Calculated properties

We ran RPBE ΔSCF on r2SCAN+rVV10 geometries on a surface W atom (bonded to 10 W, and to N of the adsorbate; 0.1 Å above the adsorbate-free surface's top heavy atom) beside intact adsorbed BuNH2 on bare W(110) slab (adsorbed at a surface density of 0.88 × 10¹⁴ per cm²) (remark: its lab check passed, but had no case like this) and found that its core-level W 4f7/2 binding energy (from the Fermi level, calibrated to one measured line) is 31.31 eV and its core-level W 4f7/2 binding-energy shift (relative to the substrate's own line) is -0.08 eV.